Q: What does a collision-limit estimate on ωB97M-V//PBE0-D3(BJ) give for the gas-phase reaction TaMeF4 → TaMeF3 + F (remark: not checked against measurements)?
A: The maximum possible log10 k∞ at 200 °C, k∞ in s⁻¹ is -46.9, the maximum possible log10 k∞ at 300 °C, k∞ in s⁻¹ is -35.5 and the maximum possible log10 k∞ at 400 °C, k∞ in s⁻¹ is -27.6.

Task: estimate the r2SCAN+rVV10 result for the reaction O-H* + Hf(NEtMe)4 → O-Hf(NEtMe)3* + HNEtMe (Hf(NEtMe)4 = tetrakis(ethylmethylamido)hafnium) at a full inhibitor layer of acetic acid (bound by AcOH + OH* → C2H3O2* + H2O; 3.4 per nm²) on amorphous SiO2 surface with an OH density of 4.1 nm⁻² (1.45 nm² of surface per supercell) (remark: not checked against measurements; one patch of a glass that a learned potential made; the slab has a lower form).
Answer: adsorbed-product state energy with respect to the isolated reactants -1.14 eV and reaction energy from the separated reactants to the separated products -1.08 eV

Task: estimate the TASK result for an N vacancy near the interface of SiO2 on the polar faces of GaN (3.9 Å into the GaN from interface 1, the Ga face, (0001), of GaN against SiO2, at a site bonded to 4 Ga) (remark: one site in one model; a metastable level in HSE06; not converged with the cell's size; the same calculation in HSE06 missed its lab check).
Answer: (+3/+2) charge transition level above the VBM of GaN 0.11 eV

Q: What does PW6B95-D3(BJ)//ωB97X-D3(BJ) give for the reactant complex of the gas-phase protolysis Rh(cod)Cp + HCl → Rh(cod)Cl + CpH (singlet; cod: 1,5-cyclooctadiene) (remark: not checked against measurements)?
A: The ΔH(298 K) relative to separated reactants is -27.8 kJ/mol.

Q: What does PBE0-D3(BJ)//ωB97X-D3(BJ) give for gaseous Hf(CF3)Cl3 (name: trichloro(trifluoromethyl)hafnium) (remark: not checked against measurements)?
A: The vertical ionisation energy (VIE) is 11.14 eV, the adiabatic ionization potential with rearrangement of the cation is 9.82 eV, the vertical EA is 1.09 eV, the adiabatic electron affinity EA_ad is 1.52 eV and the VDE (anion) is 2.47 eV.

Q: What does r2SCAN give for the R3m phase of InGaZnO4 with antimony impurities occupying 6.25% of the zinc lattice sites (7.7×10²⁰ per cm³) (crystal with Ga and Zn in separate layers, periodic array of neutral dopants, at the undoped r2SCAN lattice, site symmetry m) (remark: not checked against measurements)?
A: The mean NN distance d_NN of Sb is 2.127 Å, the smallest first-neighbour distance around antimony is 2.059 Å, the max. Sb NN distance is 2.166 Å, the displacement of the Sb atom from its ideal lattice site is 0.28 Å, the mean nearest-neighbour distance at the substitution site in the pristine host is 1.987 Å and the average linear lattice strain if the cell were allowed to relax is 0.353 %.

Task: estimate the PW6B95-D3(BJ)//ωB97X-D3(BJ) result for the gas-phase reaction Al(CH3CH(CH3)O)(CH3)2 + HOSiH2OSiH2OH → Al(OSiH2OSiH2OH)(CH3)2 + CH3CH(CH3)OH (path: proton relay through the neighboring OH; second reactant: a molecular model of a pair of neighbouring silanols; surface modeled: silica) (remark: not checked against measurements; the saddle lies below the separated products; the direct proton transfer may be lower).
Answer: enthalpy of the singlet transition state relative to the separated reactants at 298 K -101.2 kJ/mol

Q: What does RPBE//rev-vdW-DF2 give for Ti(CH2)(CH3)(a) → Ti(CH3)(a) + CH2(a) at the Al-terminated Al3Ti(110) surface (remark: the saddle has no imaginary mode on a rigid slab)?
A: The activation barrier relative to the adsorbed reactant is 0.79 eV.